Relaxed structures from a DFT study of interstitial Cu at the 90° Shockley partial in Ge (Fd-3m)

They can include metastable forms and reference structures, such as a clean host or a free molecule. Learned potentials proposed many of the starting structures, and made any amorphous part.

The defect in the dipole's cell (CuGe576, charge +3), relaxed in r2SCAN:
577
Lattice="19.6666 -19.7399 -0.006 21.9507 19.7399 -0.0039 0 0 16.0607" pbc="T T T"
Ge 17.185 -13.553 0.047
Ge 24.102 -13.558 0.04
Ge 19.498 -12.735 0.037
Ge 26.372 -12.692 0.028
Ge 12.459 -10.262 0.034
Ge 14.799 -9.44 -0.003
Ge 10.132 -6.039 0.05
Ge 32.092 6.151 0.044
Ge 34.444 6.977 0.046
Ge 27.414 9.465 -0.005
Ge 29.752 10.297 0.03
Ge 15.839 12.7 0.03
Ge 22.718 12.748 0.039
Ge 18.111 13.557 0.042
Ge 25.03 13.568 0.049
Ge 21.938 -16.855 0.102
Ge 17.298 -16.016 0.091
Ge 7.801 -6.94 0.056
Ge 10.121 -3.518 0.073
Ge 33.173 -3.076 0.094
Ge 5.283 -2.869 0.117
Ge 36.939 2.882 0.101
Ge 9.04 3.027 0.117
Ge 4.544 3.726 0.103
Ge 18.013 16.012 0.101
Ge 24.926 16.031 0.097
Ge 20.281 16.862 0.106
Ge 39.637 -0.412 0.199
Ge 2.591 0.422 0.206
Cu 33.002 1.501 0.188
Ge 4.944 -0.408 0.272
Ge 37.284 0.424 0.271
Ge 9.486 0.65 0.55
Ge 32.662 -0.765 0.714
Ge 30.281 -0.683 1.537
Ge 11.861 0.665 1.491
Ge 16.443 -0.414 1.76
Ge 23.394 -0.403 1.819
Ge 18.801 0.412 1.82
Ge 25.753 0.424 1.758
Ge 29.773 -10.227 1.934
Ge 32.085 -7.092 1.93
Ge 25.217 -6.994 1.937
Ge 20.659 -6.162 1.938
Ge 27.517 -6.198 1.913
Ge 27.561 -3.761 1.874
Ge 20.77 -3.697 1.896
Ge 13.728 -3.628 1.898
Ge 29.871 -3.068 1.869
Ge 16.128 -2.864 1.889
Ge 23.101 -2.858 1.884
Ge 19.097 2.867 1.884
Ge 26.063 2.874 1.883
Ge 12.307 3.046 1.861
Ge 28.462 3.649 1.888
Ge 21.427 3.708 1.892
Ge 14.618 3.752 1.872
Ge 14.679 6.193 1.918
Ge 21.545 6.173 1.939
Ge 16.979 6.996 1.937
Ge 23.872 6.999 1.947
Ge 10.121 7.099 1.936
Ge 12.432 10.233 1.94
Ge 22.954 -12.735 2.04
Ge 15.97 -10.264 2.01
Ge 22.91 -10.276 1.992
Ge 18.299 -9.451 1.994
Ge 11.289 -9.415 2.044
Ge 25.202 -9.44 1.979
Ge 18.33 -6.984 1.95
Ge 11.303 -6.907 2.046
Ge 34.36 -6.254 2.04
Ge 13.662 -6.113 1.958
Ge 28.538 6.132 1.952
Ge 7.848 6.255 2.048
Ge 17.003 9.444 1.982
Ge 30.918 9.447 2.042
Ge 23.911 9.466 1.995
Ge 19.295 10.281 1.994
Ge 26.239 10.284 2.008
Ge 19.26 12.739 2.045
Ge 18.481 -16.847 2.11
Ge 20.775 -16.02 2.101
Ge 13.68 -13.572 2.073
Ge 20.659 -13.56 2.052
Ge 16.004 -12.737 2.051
Ge 6.591 -6.143 2.069
Ge 34.305 -3.819 2.111
Ge 6.512 -3.668 2.111
Ge 36.532 -2.899 2.112
Ge 8.83 -2.768 2.12
Ge 5.689 2.895 2.122
Ge 35.741 3.695 2.106
Ge 7.912 3.824 2.113
Ge 30.892 6.938 2.054
Ge 26.217 12.758 2.05
Ge 21.553 13.569 2.053
Ge 21.444 16.029 2.106
Ge 23.737 16.856 2.113
Ge 1.477 -0.417 2.207
Ge 40.748 0.427 2.201
Ge 33.426 2.806 2.188
Ge 36.184 -0.448 2.3
Ge 6.054 0.443 2.303
Ge 8.433 -0.326 2.488
Ge 33.811 0.31 2.578
Ge 12.926 -0.314 3.572
Ge 29.249 0.315 3.603
Ge 26.857 -0.421 3.747
Ge 15.322 0.423 3.743
Ge 19.922 -0.417 3.834
Ge 22.273 0.427 3.833
Ge 28.626 -9.448 3.943
Ge 28.625 -7.029 3.926
Ge 30.942 -6.331 3.927
Ge 24.108 -6.15 3.94
Ge 30.939 -3.93 3.898
Ge 17.278 -3.697 3.904
Ge 24.208 -3.688 3.897
Ge 19.636 -2.874 3.899
Ge 26.524 -2.868 3.875
Ge 12.558 -2.763 3.898
Ge 29.621 2.766 3.886
Ge 15.668 2.87 3.873
Ge 22.561 2.884 3.897
Ge 17.984 3.694 3.894
Ge 24.918 3.71 3.897
Ge 11.258 3.93 3.893
Ge 18.093 6.156 3.941
Ge 11.261 6.331 3.932
Ge 13.577 7.032 3.929
Ge 13.579 9.452 3.95
Ge 26.371 -12.692 4.043
Ge 12.453 -10.276 4.05
Ge 19.458 -10.271 4.008
Ge 26.335 -10.257 3.992
Ge 14.793 -9.446 4.013
Ge 21.769 -9.448 3.994
Ge 14.821 -6.962 3.97
Ge 21.798 -6.984 3.952
Ge 17.174 -6.165 3.952
Ge 25.029 6.177 3.95
Ge 20.403 6.992 3.95
Ge 27.38 6.98 3.966
Ge 20.439 9.456 3.998
Ge 27.415 9.464 4.011
Ge 15.87 10.26 3.994
Ge 22.749 10.283 4.007
Ge 29.752 10.299 4.049
Ge 15.839 12.697 4.049
Ge 21.937 -16.855 4.118
Ge 17.302 -16.017 4.111
Ge 17.186 -13.554 4.066
Ge 24.102 -13.559 4.055
Ge 19.498 -12.736 4.053
Ge 7.801 -6.939 4.072
Ge 10.132 -6.039 4.066
Ge 10.121 -3.518 4.088
Ge 33.158 -3.023 4.123
Ge 5.283 -2.869 4.132
Ge 36.948 2.879 4.132
Ge 9.04 3.027 4.132
Ge 32.051 3.531 4.1
Ge 4.543 3.726 4.119
Ge 32.077 6.057 4.061
Ge 34.41 6.959 4.067
Ge 22.718 12.748 4.055
Ge 18.109 13.562 4.058
Ge 25.03 13.568 4.064
Ge 18.008 16.018 4.119
Ge 24.926 16.031 4.112
Ge 20.28 16.862 4.122
Ge 39.635 -0.414 4.215
Ge 2.59 0.422 4.221
Ge 4.944 -0.408 4.287
Ge 37.283 0.417 4.284
Ge 32.701 -0.656 4.627
Ge 9.487 0.65 4.565
Ge 30.322 -0.662 5.53
Ge 11.862 0.665 5.506
Ge 16.443 -0.414 5.775
Ge 23.39 -0.404 5.837
Ge 18.801 0.412 5.835
Ge 25.746 0.424 5.778
Ge 29.773 -10.228 5.949
Ge 32.086 -7.094 5.946
Ge 27.523 -6.189 5.929
Ge 20.768 -3.698 5.912
Ge 27.576 -3.75 5.89
Ge 13.727 -3.629 5.913
Ge 29.888 -3.046 5.88
Ge 16.128 -2.865 5.904
Ge 23.099 -2.859 5.9
Ge 19.097 2.866 5.899
Ge 26.066 2.874 5.899
Ge 12.306 3.046 5.876
Ge 28.467 3.644 5.906
Ge 21.427 3.707 5.907
Ge 14.618 3.752 5.887
Ge 14.679 6.193 5.933
Ge 15.967 -10.268 6.025
Ge 22.912 -10.274 6.008
Ge 18.296 -9.454 6.009
Ge 25.204 -9.437 5.994
Ge 18.329 -6.986 5.966
Ge 25.222 -6.989 5.953
Ge 20.657 -6.163 5.954
Ge 13.661 -6.114 5.973
Ge 28.542 6.129 5.968
Ge 21.545 6.172 5.954
Ge 16.979 6.995 5.953
Ge 23.873 6.999 5.962
Ge 10.121 7.098 5.951
Ge 17.003 9.443 5.998
Ge 23.912 9.466 6.01
Ge 12.432 10.232 5.955
Ge 19.295 10.282 6.009
Ge 26.239 10.283 6.022
Ge 18.485 -16.847 6.128
Ge 20.778 -16.019 6.118
Ge 13.67 -13.582 6.082
Ge 20.66 -13.559 6.067
Ge 15.995 -12.742 6.065
Ge 22.955 -12.733 6.056
Ge 11.288 -9.419 6.058
Ge 11.303 -6.91 6.06
Ge 34.358 -6.25 6.053
Ge 6.591 -6.143 6.085
Ge 34.296 -3.816 6.116
Ge 6.512 -3.668 6.126
Ge 36.52 -2.889 6.126
Ge 8.83 -2.768 6.135
Ge 33.383 2.775 6.126
Ge 5.69 2.895 6.137
Ge 35.702 3.682 6.113
Ge 7.913 3.823 6.128
Ge 7.849 6.255 6.063
Ge 30.9 6.927 6.054
Ge 30.92 9.437 6.054
Ge 19.259 12.741 6.059
Ge 26.218 12.757 6.065
Ge 21.553 13.569 6.068
Ge 21.444 16.029 6.12
Ge 23.737 16.856 6.128
Ge 1.477 -0.417 6.223
Ge 40.748 0.427 6.215
Ge 36.164 -0.435 6.313
Ge 6.055 0.443 6.317
Ge 8.433 -0.326 6.503
Ge 33.786 0.338 6.528
Ge 12.925 -0.314 7.587
Ge 29.266 0.324 7.602
Ge 19.921 -0.417 7.85
Ge 26.869 -0.416 7.758
Ge 15.322 0.423 7.758
Ge 22.271 0.427 7.849
Ge 28.627 -7.027 7.94
Ge 30.943 -6.327 7.94
Ge 30.945 -3.925 7.909
Ge 17.277 -3.697 7.919
Ge 24.212 -3.686 7.911
Ge 19.634 -2.875 7.915
Ge 26.529 -2.863 7.888
Ge 12.558 -2.763 7.912
Ge 29.642 2.774 7.901
Ge 15.668 2.87 7.888
Ge 22.56 2.884 7.912
Ge 17.984 3.694 7.908
Ge 24.917 3.71 7.91
Ge 11.258 3.93 7.909
Ge 11.261 6.331 7.947
Ge 13.577 7.032 7.944
Ge 19.458 -10.271 8.022
Ge 26.336 -10.255 8.007
Ge 14.792 -9.447 8.027
Ge 21.769 -9.447 8.009
Ge 28.627 -9.446 7.958
Ge 14.821 -6.962 7.985
Ge 21.799 -6.983 7.966
Ge 17.173 -6.165 7.968
Ge 24.109 -6.148 7.954
Ge 18.094 6.156 7.956
Ge 25.029 6.177 7.965
Ge 20.403 6.992 7.965
Ge 27.38 6.979 7.978
Ge 13.579 9.451 7.965
Ge 20.439 9.456 8.012
Ge 27.415 9.463 8.025
Ge 15.87 10.262 8.008
Ge 22.749 10.283 8.021
Ge 21.94 -16.854 8.133
Ge 17.292 -16.018 8.122
Ge 17.182 -13.555 8.078
Ge 24.103 -13.558 8.07
Ge 19.495 -12.736 8.067
Ge 26.372 -12.691 8.058
Ge 12.454 -10.278 8.063
Ge 7.802 -6.941 8.085
Ge 10.132 -6.039 8.08
Ge 10.121 -3.518 8.103
Ge 33.164 -3.019 8.134
Ge 5.283 -2.869 8.147
Ge 36.933 2.878 8.135
Ge 9.04 3.027 8.148
Ge 32.081 3.534 8.083
Ge 4.546 3.727 8.134
Ge 32.075 6.056 8.071
Ge 34.407 6.958 8.077
Ge 29.753 10.296 8.059
Ge 15.838 12.698 8.061
Ge 22.718 12.748 8.069
Ge 18.108 13.565 8.071
Ge 25.03 13.567 8.079
Ge 18.005 16.022 8.128
Ge 24.927 16.031 8.126
Ge 20.278 16.863 8.135
Ge 39.632 -0.413 8.228
Ge 2.594 0.423 8.234
Ge 4.946 -0.408 8.301
Ge 37.278 0.418 8.293
Ge 32.717 -0.644 8.587
Ge 9.486 0.65 8.58
Ge 30.339 -0.658 9.527
Ge 11.861 0.665 9.521
Ge 16.442 -0.414 9.79
Ge 25.75 0.425 9.788
Ge 27.525 -6.186 9.942
Ge 20.77 -3.697 9.926
Ge 27.581 -3.746 9.903
Ge 13.727 -3.629 9.928
Ge 29.894 -3.04 9.89
Ge 16.127 -2.865 9.92
Ge 23.101 -2.858 9.914
Ge 23.392 -0.403 9.85
Ge 18.801 0.412 9.851
Ge 19.095 2.866 9.914
Ge 26.066 2.875 9.911
Ge 12.307 3.046 9.892
Ge 28.465 3.647 9.909
Ge 21.425 3.708 9.92
Ge 14.618 3.752 9.903
Ge 14.68 6.192 9.948
Ge 15.968 -10.267 10.039
Ge 22.913 -10.273 10.022
Ge 29.774 -10.227 9.964
Ge 18.297 -9.453 10.024
Ge 25.205 -9.435 10.009
Ge 32.086 -7.092 9.959
Ge 18.329 -6.985 9.98
Ge 25.224 -6.987 9.967
Ge 20.658 -6.163 9.968
Ge 13.661 -6.114 9.987
Ge 28.542 6.13 9.981
Ge 21.545 6.172 9.969
Ge 16.98 6.995 9.968
Ge 23.873 6.999 9.976
Ge 10.121 7.099 9.966
Ge 17.003 9.443 10.012
Ge 23.911 9.466 10.025
Ge 12.432 10.233 9.97
Ge 19.295 10.281 10.023
Ge 26.239 10.284 10.036
Ge 18.484 -16.846 10.136
Ge 20.778 -16.018 10.13
Ge 13.67 -13.581 10.092
Ge 20.661 -13.558 10.081
Ge 15.995 -12.742 10.078
Ge 22.956 -12.732 10.07
Ge 11.287 -9.418 10.071
Ge 11.303 -6.909 10.075
Ge 34.359 -6.249 10.067
Ge 6.591 -6.143 10.098
Ge 34.299 -3.815 10.124
Ge 6.512 -3.668 10.141
Ge 36.523 -2.889 10.14
Ge 33.383 2.776 10.121
Ge 35.702 3.684 10.126
Ge 7.913 3.824 10.144
Ge 7.849 6.255 10.078
Ge 30.899 6.931 10.061
Ge 30.919 9.439 10.067
Ge 19.26 12.74 10.071
Ge 26.218 12.757 10.08
Ge 21.554 13.568 10.082
Ge 21.445 16.029 10.132
Ge 23.739 16.856 10.141
Ge 8.83 -2.768 10.15
Ge 1.481 -0.417 10.235
Ge 40.755 0.429 10.222
Ge 5.69 2.895 10.153
Ge 36.167 -0.436 10.325
Ge 6.054 0.443 10.333
Ge 8.433 -0.326 10.518
Ge 33.788 0.338 10.506
Ge 12.925 -0.314 11.602
Ge 29.266 0.32 11.605
Ge 26.869 -0.417 11.77
Ge 15.322 0.423 11.773
Ge 30.944 -3.926 11.92
Ge 17.278 -3.696 11.934
Ge 24.213 -3.686 11.926
Ge 19.635 -2.874 11.929
Ge 26.53 -2.863 11.901
Ge 12.558 -2.763 11.928
Ge 19.922 -0.417 11.865
Ge 22.273 0.427 11.864
Ge 29.621 2.771 11.91
Ge 15.668 2.87 11.903
Ge 22.557 2.884 11.925
Ge 17.984 3.694 11.924
Ge 24.912 3.711 11.92
Ge 11.259 3.93 11.924
Ge 19.46 -10.269 12.037
Ge 26.336 -10.255 12.022
Ge 14.793 -9.445 12.041
Ge 21.771 -9.446 12.024
Ge 28.627 -9.446 11.973
Ge 14.822 -6.961 11.999
Ge 21.8 -6.982 11.981
Ge 28.626 -7.027 11.954
Ge 30.943 -6.328 11.954
Ge 17.174 -6.164 11.982
Ge 24.11 -6.147 11.969
Ge 18.093 6.156 11.972
Ge 25.028 6.178 11.98
Ge 11.262 6.331 11.962
Ge 13.578 7.032 11.959
Ge 20.403 6.992 11.98
Ge 27.379 6.981 11.991
Ge 13.579 9.452 11.98
Ge 20.439 9.456 12.027
Ge 27.414 9.464 12.04
Ge 15.871 10.262 12.023
Ge 22.749 10.283 12.037
Ge 21.937 -16.854 12.147
Ge 17.3 -16.015 12.134
Ge 17.187 -13.552 12.09
Ge 24.103 -13.558 12.085
Ge 19.499 -12.734 12.081
Ge 26.372 -12.691 12.074
Ge 12.454 -10.274 12.077
Ge 7.801 -6.939 12.1
Ge 10.132 -6.039 12.095
Ge 10.121 -3.518 12.118
Ge 33.163 -3.019 12.139
Ge 36.944 2.885 12.142
Ge 32.053 3.541 12.055
Ge 4.544 3.726 12.149
Ge 32.076 6.063 12.079
Ge 34.41 6.962 12.087
Ge 29.751 10.299 12.071
Ge 15.84 12.699 12.074
Ge 22.718 12.748 12.084
Ge 18.111 13.56 12.084
Ge 25.03 13.568 12.094
Ge 18.014 16.016 12.135
Ge 24.926 16.031 12.142
Ge 20.284 16.862 12.148
Ge 5.283 -2.869 12.162
Ge 39.647 -0.413 12.236
Ge 9.04 3.027 12.163
Ge 4.944 -0.408 12.317
Ge 2.591 0.422 12.251
Ge 37.301 0.426 12.289
Ge 32.679 -0.642 12.554
Ge 9.486 0.65 12.596
Ge 30.327 -0.653 13.544
Ge 11.861 0.665 13.536
Ge 16.443 -0.414 13.805
Ge 25.754 0.423 13.803
Ge 20.77 -3.696 13.941
Ge 27.58 -3.745 13.918
Ge 13.728 -3.628 13.943
Ge 29.895 -3.039 13.901
Ge 16.128 -2.864 13.935
Ge 23.101 -2.858 13.928
Ge 23.394 -0.404 13.866
Ge 18.801 0.412 13.866
Ge 19.097 2.867 13.93
Ge 26.052 2.874 13.923
Ge 12.307 3.046 13.907
Ge 28.444 3.649 13.914
Ge 21.427 3.708 13.937
Ge 14.618 3.752 13.918
Ge 22.913 -10.273 14.037
Ge 29.774 -10.226 13.978
Ge 18.3 -9.45 14.039
Ge 25.205 -9.435 14.024
Ge 32.086 -7.09 13.973
Ge 18.331 -6.983 13.995
Ge 25.224 -6.987 13.982
Ge 20.659 -6.161 13.983
Ge 27.525 -6.185 13.957
Ge 13.662 -6.113 14.003
Ge 28.536 6.132 13.997
Ge 14.68 6.193 13.963
Ge 21.545 6.173 13.985
Ge 16.979 6.995 13.983
Ge 23.872 6.999 13.992
Ge 10.121 7.099 13.981
Ge 17.003 9.443 14.028
Ge 23.911 9.466 14.04
Ge 12.433 10.234 13.985
Ge 19.295 10.281 14.038
Ge 20.776 -16.019 14.146
Ge 13.683 -13.565 14.1
Ge 20.66 -13.559 14.096
Ge 16.007 -12.733 14.092
Ge 22.955 -12.732 14.086
Ge 15.972 -10.26 14.053
Ge 11.289 -9.416 14.085
Ge 11.303 -6.907 14.09
Ge 34.361 -6.25 14.081
Ge 6.591 -6.143 14.114
Ge 34.311 -3.812 14.121
Ge 33.406 2.831 14.066
Ge 35.73 3.704 14.137
Ge 7.849 6.256 14.093
Ge 30.894 6.938 14.065
Ge 30.918 9.447 14.081
Ge 26.239 10.284 14.052
Ge 19.26 12.74 14.087
Ge 26.217 12.758 14.096
Ge 21.553 13.569 14.098
Ge 21.444 16.029 14.149
Ge 18.482 -16.846 14.152
Ge 6.512 -3.668 14.156
Ge 36.542 -2.904 14.152
Ge 8.83 -2.768 14.165
Ge 40.748 0.428 14.243
Ge 5.689 2.895 14.167
Ge 7.913 3.824 14.159
Ge 23.738 16.856 14.158
Ge 1.477 -0.417 14.253
Ge 36.236 -0.45 14.328
Ge 6.054 0.443 14.348
Ge 33.874 0.306 14.401
Ge 8.433 -0.326 14.534
Ge 12.925 -0.314 15.617
Ge 29.28 0.321 15.634
Ge 26.875 -0.416 15.788
Ge 15.322 0.423 15.789
Ge 30.929 -3.927 15.939
Ge 17.279 -3.695 15.949
Ge 24.212 -3.686 15.94
Ge 19.636 -2.873 15.944
Ge 26.529 -2.863 15.916
Ge 12.558 -2.763 15.943
Ge 19.922 -0.417 15.88
Ge 22.273 0.427 15.878
Ge 29.599 2.784 15.915
Ge 15.668 2.87 15.918
Ge 22.559 2.884 15.943
Ge 17.985 3.694 15.939
Ge 24.916 3.71 15.941
Ge 11.258 3.93 15.939
Ge 26.335 -10.256 16.037
Ge 21.77 -9.447 16.039
Ge 28.627 -9.447 15.988
Ge 14.824 -6.957 16.015
Ge 21.799 -6.983 15.996
Ge 28.624 -7.028 15.97
Ge 30.942 -6.33 15.97
Ge 17.176 -6.163 15.998
Ge 24.109 -6.148 15.984
Ge 32.002 3.651 16.036
Ge 18.094 6.156 15.987
Ge 25.027 6.177 15.996
Ge 11.261 6.331 15.978
Ge 13.577 7.032 15.974
Ge 20.403 6.992 15.996
Ge 27.378 6.981 16.009
Ge 13.578 9.452 15.995
Ge 20.439 9.456 16.043
Ge 15.87 10.262 16.038
Ge 19.459 -10.27 16.053
Ge 22.749 10.283 16.052
